Task: estimate the DFT (LDA) result for a sheet of Ti2PSe2.
Answer: DOS within ~0.2 eV of EF 0.413 states/eV per atom

Q: What does PET-MAD-S 1.6 (machine-learned potential) give for Pd2AuZn [P4/mmm, no. 123]?
A: The G_VRH is 54.35 GPa, the Hill Young's modulus EH is 144.5 GPa, the C11 is 196.0 GPa, the C12 is 92.63 GPa, the C13 is 127.9 GPa and the C33 is 185.5 GPa.

Task: estimate the PET-MAD-S 1.6 (machine-learned potential) result for Pd2Te [P63/mmc, no. 194].
Answer: G_VRH 18.56 GPa, Hill Young's modulus EH 52.77 GPa, C11 130.5 GPa, C12 115.9 GPa, C13 94.75 GPa and C33 135.5 GPa

Q: What does DFT-r2SCAN give for ZrTiS2 [Pmmn] (2 + 2 superlattice)?
A: The enthalpy of formation is -1.65 eV per atom.

Task: estimate the MACE-MPA-0+D3(BJ) (machine-learned potential) result for Hf2Fe3As2 [R3m].
Answer: G_VRH 67.07 GPa, Hill Young's modulus EH 180.9 GPa, C11 302.9 GPa, C12 163.4 GPa, C13 157.9 GPa and C33 244.1 GPa

Q: What does DFT-r2SCAN give for AgCuIn2 [P-6m2]?
A: The lattice parameter a is 3.186 angstrom, the c is 8.738 angstrom, the mass density is 8.671 g/cm³, the mean nearest-neighbor separation is 2.798 angstrom and the Cu–neighbour distance averaged over the 6 closest atoms is 2.738 angstrom.

Q: What does MACE-MPA-0 (machine-learned potential) give for Ru3Co2Cu [P3m1]?
A: The C44 is 84.78 GPa, the largest normal-mode wavenumber at the simulation cell's Brillouin-zone center is 243.2 1/cm, the Poisson's ratio from the Hill-averaged bulk and shear moduli is 0.288, the polycrystalline longitudinal elastic wave velocity vl is 5.936 km/s, the polycrystalline transverse sound velocity is 3.241 km/s and the elastic Debye temperature θD is 459.5 K.

Task: estimate the rev-vdW-DF2 result for CaMgLa2Ga8 [P-4m2, no. 115] (2 + 2 superlattice) (remark: doubtful: it includes the strain energy of another functional's geometry).
Answer: enthalpy of formation -0.38 eV per atom